First-principles data

## Ta4Mo, thin (100)-oriented layer, ≈11-Å-thick layer, film plane {210} in the underlying cubic frame, outermost Ta exchanged for Ni
HISS results
density of states N(E) averaged over approximately E_F ± 0.2 eV: 0.702 states/eV per atom

## Au(11-20) slab, film 10.3 angstroms in thickness
TM results
density of states N(E) averaged over approximately E_F ± 0.2 eV: 0.324 states/eV per atom

## orthorhombic Zr2Ti3N5(010) slab (Immm), film 8.8 angstroms in thickness
DFT-r2SCAN results
density of states N(E) averaged over approximately E_F ± 0.2 eV: 0.495 states/eV per atom

## PdNb2Te6 (C2/m), sheet, 2 layers
HSE06+D3(BJ) results
density of states N(E) averaged over approximately E_F ± 0.2 eV: 0.211 states/eV per atom

## NbNiGe (Pnma), (010) surface, 3.7 Å film
DFT-PBEsol results
density of states N(E) averaged over approximately E_F ± 0.2 eV: 1.131 states/eV per atom

## triclinic Ag7Cu2(100) slab (P-1), film 14.4 angstroms in thickness
DFT-PBEsol results
remark: doubtful: a label or description may not fit the structure that was computed
density of states N(E) averaged over approximately E_F ± 0.2 eV: 0.262 states/eV per atom

## Pt4Pd3Sb (I4/mmm), (100) surface, 4.0 Å film
DFT-r2SCAN results
density of states N(E) averaged over approximately E_F ± 0.2 eV: 1.158 states/eV per atom

## hexagonal In2PAs(11-20) slab (P-6m2), film 7.7 angstroms in thickness
PBEsol+D3(BJ) results
remark: doubtful
density of states N(E) averaged over approximately E_F ± 0.2 eV: 0.365 states/eV per atom

## tetragonal La2AsSb(110) slab (P4/mmm), film 15.7 angstroms in thickness
DFT-PBEsol results
density of states N(E) averaged over approximately E_F ± 0.2 eV: 0.097 states/eV per atom

## TiAl5 (C2/m), (010) surface, 4.3 Å film
v2-sregTM results
density of states N(E) averaged over approximately E_F ± 0.2 eV: 0.431 states/eV per atom

## tetragonal YScAs(101) slab (P4/nmm), film 10.8 angstroms in thickness
HISS results
density of states N(E) averaged over approximately E_F ± 0.2 eV: 0.668 states/eV per atom

## Pt, thin (10-10)-oriented layer, ~10 Å thick, outermost Pt replaced by Ir
mBEEF results
remark: doubtful
density of states N(E) averaged over approximately E_F ± 0.2 eV: 1.288 states/eV per atom